Formula  Space group  Functional  Result
As2Br2Cs5  Cmce  r2SCAN+rVV10  ⟨q_Bader⟩(Cs) 0.75 e; ⟨q_Bader⟩(As) -1.03 e; ⟨q_Bader⟩(Br) -0.83 e
BaCeI4  C2/c  r2SCAN+U  ⟨q_Bader⟩(Ba) 1.53 e; ⟨q_Bader⟩(Ce) 1.42 e; ⟨q_Bader⟩(I) -0.74 e
AsMoNi  Pnma  r²SCAN  ⟨q_Bader⟩(Mo) 0.70 e; ⟨q_Bader⟩(Ni) -0.07 e; ⟨q_Bader⟩(As) -0.63 e
Y4Ir2InGe4  C2/m  r²SCAN  ⟨q_Bader⟩(Y) 1.62 e; ⟨q_Bader⟩(Ir) -1.34 e; ⟨q_Bader⟩(In) -0.64 e; ⟨q_Bader⟩(Ge) -0.79 e
AlIrMnPt  I-4m2  r²SCAN  ⟨q_Bader⟩(Mn) 0.96 e; ⟨q_Bader⟩(Ir) -1.60 e; ⟨q_Bader⟩(Pt) -1.49 e; ⟨q_Bader⟩(Al) 2.12 e
Ca2Ge3Zn2  Cmcm  r²SCAN  ⟨q_Bader⟩(Ca) 1.36 e; ⟨q_Bader⟩(Zn) 0.07 e; ⟨q_Bader⟩(Ge) -0.96 e
FO3PZn  P-1  r²SCAN  ⟨q_Bader⟩(Zn) 1.46 e; ⟨q_Bader⟩(P) 3.91 e; ⟨q_Bader⟩(O) -1.51 e; ⟨q_Bader⟩(F) -0.83 e
PtAgAu  P3m1  r²SCAN  ⟨q_Bader⟩(Pt) -0.17 e; ⟨q_Bader⟩(Ag) 0.21 e; ⟨q_Bader⟩(Au) -0.04 e
La2AlSn8  P4/mmm  r²SCAN  ⟨q_Bader⟩(La) 1.34 e; ⟨q_Bader⟩(Al) 0.87 e; ⟨q_Bader⟩(Sn) -0.45 e
AuSeSn4Te2  P2/m  r2SCAN+rVV10  ⟨q_Bader⟩(Au) -0.86 e; ⟨q_Bader⟩(Sn) 0.73 e; ⟨q_Bader⟩(Te) -0.60 e; ⟨q_Bader⟩(Se) -0.88 e
LaPd2Zr  P4/mmm  r²SCAN  ⟨q_Bader⟩(La) 1.22 e; ⟨q_Bader⟩(Zr) 1.66 e; ⟨q_Bader⟩(Pd) -1.44 e
Ti3Pd2In3  P-62m  r²SCAN  ⟨q_Bader⟩(Ti) 1.28 e; ⟨q_Bader⟩(Pd) -1.38 e; ⟨q_Bader⟩(In) -0.36 e
RbPaI2Br8  P-1  r2SCAN+rVV10  ⟨q_Bader⟩(Rb) 0.86 e; ⟨q_Bader⟩(Pa) 2.42 e; ⟨q_Bader⟩(I) 0.18 e; ⟨q_Bader⟩(Br) -0.45 e
Cu7MnZn4  P-1  r²SCAN  ⟨q_Bader⟩(Mn) 0.63 e; ⟨q_Bader⟩(Cu) -0.18 e; ⟨q_Bader⟩(Zn) 0.15 e
O22Sn5W8  P63/m  r2SCAN+U  ⟨q_Bader⟩(Sn) 1.48 e; ⟨q_Bader⟩(W) 2.37 e; ⟨q_Bader⟩(O) -1.20 e
Na2Lu(CO3)2F  C2/c  r²SCAN  ⟨q_Bader⟩(Na) 0.90 e; ⟨q_Bader⟩(Lu) 2.30 e; ⟨q_Bader⟩(C) 2.35 e; ⟨q_Bader⟩(O) -1.33 e; ⟨q_Bader⟩(F) -0.82 e
Mo13P9Sc  P-6m2  r²SCAN  ⟨q_Bader⟩(Sc) 1.59 e; ⟨q_Bader⟩(Mo) 0.61 e; ⟨q_Bader⟩(P) -1.06 e
AlIrPtSc  F-43m  r²SCAN  ⟨q_Bader⟩(Sc) 1.64 e; ⟨q_Bader⟩(Ir) -1.91 e; ⟨q_Bader⟩(Pt) -1.72 e; ⟨q_Bader⟩(Al) 1.99 e
LiPb2Te4Y  P2/m  r2SCAN+rVV10  ⟨q_Bader⟩(Li) 0.90 e; ⟨q_Bader⟩(Pb) 0.81 e; ⟨q_Bader⟩(Y) 1.85 e; ⟨q_Bader⟩(Te) -1.09 e
Al5LaNiPd  Imm2  r²SCAN  ⟨q_Bader⟩(La) 1.47 e; ⟨q_Bader⟩(Ni) -3.46 e; ⟨q_Bader⟩(Pd) -3.61 e; ⟨q_Bader⟩(Al) 1.12 e
AuIr2La6Te3  C2/m  r2SCAN+rVV10  ⟨q_Bader⟩(La) 1.53 e; ⟨q_Bader⟩(Ir) -1.96 e; ⟨q_Bader⟩(Au) -1.40 e; ⟨q_Bader⟩(Te) -1.28 e
Cu3Pt2Zn8  C2/m  r²SCAN  ⟨q_Bader⟩(Pt) -1.06 e; ⟨q_Bader⟩(Cu) -0.04 e; ⟨q_Bader⟩(Zn) 0.28 e
TiS3  P21/m  r2SCAN+rVV10  ⟨q_Bader⟩(Ti) 1.79 e; ⟨q_Bader⟩(S) -0.60 e
AsBiCa2In  P21/m  r2SCAN+rVV10  ⟨q_Bader⟩(Ca) 1.40 e; ⟨q_Bader⟩(In) -0.05 e; ⟨q_Bader⟩(Bi) -0.95 e; ⟨q_Bader⟩(As) -1.79 e